[WC] In4I2BrCl (space group Cm): highest zone-center phonon frequency of the computed cell = 195.8 cm-1
[r2SCAN meta-GGA] rhombohedral NiF3 (space group R-3c, No. 167): highest zone-center phonon frequency of the computed cell = 573.8 cm-1, largest atomic spin magnetic moment = 0.960 μB
[GGA-PBEsol] NaAg2AuS2 (space group C2/m, No. 12) (remark: doubtful: it relaxed to a cell whose proportions differ from the given one's by over 8%): highest zone-center phonon frequency of the computed cell = 356.4 cm-1
[r2SCAN meta-GGA] SrOs2O6 (space group P-31m, No. 162): highest zone-center phonon frequency of the computed cell = 671.1 cm-1
[GGA-PBEsol] HfGe (space group Fm-3m, No. 225): highest zone-center phonon frequency of the computed cell = 228.1 cm-1, isotropic Poisson ratio (VRH) = 0.335, polycrystalline P-wave velocity = 4.189 km s⁻¹, polycrystalline shear wave velocity = 2.088 km s⁻¹, Debye temperature from elastic constants = 260.1 K
[GGA-PBEsol] NaLi3Be2Te2S2 (space group Cm): highest zone-center phonon frequency of the computed cell = 580.1 cm-1
[HSE06 hybrid DFT] Hf2PdPt5 (space group I4/mmm, No. 139): highest zone-center phonon frequency of the computed cell = 204.2 cm-1, enthalpy of mixing ΔH_mix from the Pm-3m end members HfPd3 and HfPt3 = -14.33 meV atom⁻¹
[r2SCAN meta-GGA] Ir4Sn3Pb5 (space group P-43m): highest zone-center phonon frequency of the computed cell = 150.7 cm-1, enthalpy of mixing ΔH_mix from the Fm-3m end members IrSn2 and IrPb2 = 24.40 meV atom⁻¹